First-principles data

[r²SCAN+U+rVV10] FeF6 (C2/c, monoclinic): mean Bader charge (Fe) = 2.22 e, mean Bader charge (F) = -0.37 e
[r2SCAN meta-GGA] CaYRh2 (Fm-3m): mean Bader charge (Ca) = 1.26 e, mean Bader charge (Y) = 1.60 e, mean Bader charge (Rh) = -1.43 e
[r²SCAN+U] K2Fe(SO4)2·6H2O Tutton salt: mean Bader charge (K) = 0.90 e, mean Bader charge (Fe) = 1.54 e, mean Bader charge (H) = 0.64 e, mean Bader charge (S) = 4.06 e, mean Bader charge (O) = -1.37 e
[r²SCAN+rVV10] CsPbPS4 (Pnma, orthorhombic): mean Bader charge (Cs) = 0.84 e, mean Bader charge (Pb) = 1.16 e, mean Bader charge (P) = 1.61 e, mean Bader charge (S) = -0.90 e
[r2SCAN meta-GGA] CoGe4 (P3121, trigonal): mean Bader charge (Co) = -0.26 e, mean Bader charge (Ge) = 0.06 e
[r2SCAN meta-GGA] Ba3CrN3 (Cmcm): mean Bader charge (Ba) = 1.23 e, mean Bader charge (Cr) = 1.09 e, mean Bader charge (N) = -1.59 e
[r2SCAN meta-GGA] RbAlP2O7 (P-1, triclinic): mean Bader charge (Rb) = 0.90 e, mean Bader charge (Al) = 2.63 e, mean Bader charge (P) = 3.89 e, mean Bader charge (O) = -1.62 e
[r2SCAN meta-GGA] Ba2PdO4 (I4/mmm, tetragonal): mean Bader charge (Ba) = 1.56 e, mean Bader charge (Pd) = 1.42 e, mean Bader charge (O) = -1.13 e
[r2SCAN meta-GGA] MnPt2 (Cmcm): mean Bader charge (Mn) = 1.05 e, mean Bader charge (Pt) = -0.52 e
[r2SCAN meta-GGA] YRu2SiP (I4mm, tetragonal): mean Bader charge (Y) = 1.77 e, mean Bader charge (Ru) = -0.74 e, mean Bader charge (Si) = 0.48 e, mean Bader charge (P) = -0.77 e
[r2SCAN meta-GGA] Ca2PtH4 (Pmmn, orthorhombic): mean Bader charge (Ca) = 1.47 e, mean Bader charge (Pt) = -1.21 e, mean Bader charge (H) = -0.43 e
[r²SCAN+rVV10] Ba8Sb5Br (I-4, tetragonal): mean Bader charge (Ba) = 1.27 e, mean Bader charge (Sb) = -1.86 e, mean Bader charge (Br) = -0.89 e
[r2SCAN meta-GGA] Ta6Nb5Al (Immm): mean Bader charge (Ta) = -0.09 e, mean Bader charge (Nb) = 0.12 e, mean Bader charge (Al) = -0.05 e
[r2SCAN meta-GGA] Pd6SnTe (P4/mmm, tetragonal): mean Bader charge (Pd) = -0.19 e, mean Bader charge (Sn) = 0.89 e, mean Bader charge (Te) = 0.26 e
[r2SCAN meta-GGA] Nb6MnRh (I4/mmm, tetragonal): mean Bader charge (Nb) = 0.29 e, mean Bader charge (Mn) = -0.26 e, mean Bader charge (Rh) = -1.46 e
[r2SCAN meta-GGA] YMgAu2 (P4/mmm, tetragonal): mean Bader charge (Y) = 1.75 e, mean Bader charge (Mg) = 1.58 e, mean Bader charge (Au) = -1.66 e
[r2SCAN meta-GGA] HfFe4Sn (F-43m, cubic): mean Bader charge (Hf) = 1.42 e, mean Bader charge (Fe) = -0.29 e, mean Bader charge (Sn) = -0.26 e
[r²SCAN+rVV10] Y3Te2S (C2/m): mean Bader charge (Y) = 1.63 e, mean Bader charge (Te) = -1.49 e, mean Bader charge (S) = -1.90 e
[r2SCAN meta-GGA] YCdZn (P-62m, hexagonal): mean Bader charge (Y) = 1.61 e, mean Bader charge (Cd) = -0.64 e, mean Bader charge (Zn) = -0.97 e
[r2SCAN meta-GGA] CaLa2Ni6 (P6/mmm, hexagonal): mean Bader charge (Ca) = 1.37 e, mean Bader charge (La) = 1.44 e, mean Bader charge (Ni) = -0.71 e
[r2SCAN meta-GGA] RbBa(CO3)F (P-6m2, hexagonal): mean Bader charge (Rb) = 0.91 e, mean Bader charge (Ba) = 1.66 e, mean Bader charge (C) = 2.31 e, mean Bader charge (O) = -1.34 e, mean Bader charge (F) = -0.86 e
[r2SCAN meta-GGA] ScCo6Ge4Si2 (P6/mmm, hexagonal): mean Bader charge (Sc) = 1.55 e, mean Bader charge (Co) = -0.29 e, mean Bader charge (Ge) = -0.20 e, mean Bader charge (Si) = 0.50 e
[r²SCAN+rVV10] C11H16Cu3N6OS3 (P-1): mean Bader charge (Cu) = 0.80 e, mean Bader charge (C) = 0.38 e, mean Bader charge (O) = -0.64 e, mean Bader charge (N) = -1.19 e, mean Bader charge (H) = 0.05 e, mean Bader charge (S) = 0.14 e
[r2SCAN meta-GGA] Sc2Mo (C2/m, monoclinic): mean Bader charge (Sc) = 0.89 e, mean Bader charge (Mo) = -1.79 e
[r²SCAN+rVV10] C14H12Ag2N2O4 (C2/c): mean Bader charge (Ag) = 0.62 e, mean Bader charge (C) = 0.39 e, mean Bader charge (O) = -1.23 e, mean Bader charge (N) = -1.30 e, mean Bader charge (H) = 0.07 e
[r2SCAN meta-GGA] CeAgAs2 (P4/nmm, tetragonal): mean Bader charge (Ce) = 1.61 e, mean Bader charge (Ag) = 0.02 e, mean Bader charge (As) = -0.81 e
[r²SCAN+U] Tl4AcNp3O12 (C2/m, monoclinic): mean Bader charge (Tl) = 0.76 e, mean Bader charge (Ac) = 2.33 e, mean Bader charge (Np) = 2.80 e, mean Bader charge (O) = -1.15 e
[r²SCAN+rVV10] CH6N2OS (P21/c): mean Bader charge (C) = 1.00 e, mean Bader charge (H) = 0.52 e, mean Bader charge (O) = -1.24 e, mean Bader charge (N) = -1.32 e, mean Bader charge (S) = -0.24 e
[r2SCAN meta-GGA] Mg4PtSi2 (R-3m, rhombohedral): mean Bader charge (Mg) = 1.55 e, mean Bader charge (Pt) = -2.48 e, mean Bader charge (Si) = -1.87 e
[r²SCAN+U] Ba2MoF7 (P1, triclinic): mean Bader charge (Ba) = 1.74 e, mean Bader charge (Mo) = 2.13 e, mean Bader charge (F) = -0.80 e
[r²SCAN+rVV10] WMo2Te4Se2 (P3m1): mean Bader charge (W) = 0.70 e, mean Bader charge (Mo) = 0.88 e, mean Bader charge (Te) = -0.33 e, mean Bader charge (Se) = -0.57 e
[r²SCAN+rVV10] MgGa2Br8 (C2/m): mean Bader charge (Mg) = 1.71 e, mean Bader charge (Ga) = 1.40 e, mean Bader charge (Br) = -0.56 e